Simulation summary

Crystal & Symmetry & Case & Theory & Remark & Surface energy γ [J/m²] \\
\hline
AuRbS$_2$(100) surface & Cmcm & slab thickness = 8.5 Å & DFT (r2SCAN) & - & 0.19 \\
FrLuS2 & P63/mmc & (11-20) surface, 7.9 Å film & PET-MAD-S 1.6 (machine-learned potential) & - & 0.45 \\
Zn5S2SeTe2 & R3m & (11-20) surface, 4.0 Å film & DFT-PBEsol & - & 0.25 \\
FeNi$_3$(110) surface & P4/mmm & slab thickness = 3.5 Å & hybrid DFT (HSE06) & doubtful: it includes the strain energy of another functional's geometry & 1.66 \\
roterbärite (BiPdCuSe$_3$) & - & (010) slab, slab thickness = 11.9 Å & DFT (r2SCAN) & - & 0.55 \\
AgMo$_6$(010) surface & Fmmm & slab thickness = 11.0 Å & BEEF-vdW & doubtful: it includes the strain energy of another functional's geometry & 2.44 \\
3C-IrSrO$_3$(100) surface & - & slab thickness = 11.2 Å & MS-B86bl & doubtful: it includes the strain energy of another functional's geometry & 0.99 \\
MnPt5Ni6 & Cmmm & (010) surface, 5.6 Å film & DFT-PBEsol & - & 2.34 \\